Calculated properties

r2SCAN run on Na2MgNpSe4 (space group P2/m) finished: average net Bader charge per Na atom = 0.86 e, average net Bader charge per Mg atom = 1.69 e, average net Bader charge per Np atom = 1.92 e, average net Bader charge per Se atom = -1.33 e
r2SCAN run on orthorhombic MgPt2Si (space group No. 63) finished: average net Bader charge per Mg atom = 1.65 e, average net Bader charge per Pt atom = -1.37 e, average net Bader charge per Si atom = 1.09 e
r2SCAN run on tetragonal Ca4PdAg (space group No. 124) finished: average net Bader charge per Ca atom = 1.11 e, average net Bader charge per Pd atom = -2.39 e, average net Bader charge per Ag atom = -1.99 e
r2SCAN run on orthorhombic Ba10Ta10O21N9 (space group No. 47) finished: average net Bader charge per Ba atom = 1.53 e, average net Bader charge per Ta atom = 2.80 e, average net Bader charge per O atom = -1.35 e, average net Bader charge per N atom = -1.65 e
r²SCAN+rVV10 run on triclinic C16H12N2O2 (space group No. 2) finished: average net Bader charge per C atom = 0.25 e, average net Bader charge per H atom = 0.10 e, average net Bader charge per O atom = -1.25 e, average net Bader charge per N atom = -1.32 e
r²SCAN+rVV10 run on In3Se2S2 (space group C2/m) finished: average net Bader charge per In atom = 1.20 e, average net Bader charge per Se atom = -0.83 e, average net Bader charge per S atom = -0.97 e
r²SCAN+rVV10 run on rhombohedral KTlSr2Cl6 (space group No. 146) finished: average net Bader charge per K atom = 0.87 e, average net Bader charge per Tl atom = 0.76 e, average net Bader charge per Sr atom = 1.63 e, average net Bader charge per Cl atom = -0.81 e
r2SCAN run on orthorhombic BaLa2In2S7 (space group No. 55) finished: average net Bader charge per Ba atom = 1.54 e, average net Bader charge per La atom = 1.95 e, average net Bader charge per In atom = 1.34 e, average net Bader charge per S atom = -1.16 e